Calculated properties

formula, theory, mean LO-phonon energy ELO [meV]
scheelite-type MoPbO₄, DFT (r2SCAN), 37